First-principles data

compound; space group; method; remark; highest zone-center phonon frequency [cm⁻¹]
La2Co2GaAs; Imm2; SevenNet-0 (machine-learned potential); "doubtful: it relaxed to a cell whose proportions differ from the given one's by over 8%; without LO-TO splitting"; 235
rock-salt lanthanum monophosphide; -; PBE; without LO-TO splitting; 167